Computed values

1. ZnIr<sub>4</sub>Sc<sub>3</sub> in Im-3m: DFT (r2SCAN) Ir-d PDOS at the Fermi energy 0.2068 per eV per Ir atom